Simulation summary

crystal; space group; case; theory; mean atomic volume [Å³/atom]
PdAg2Au2; Pmmn; 2 + 2 superlattice; EAM (force field); 16.5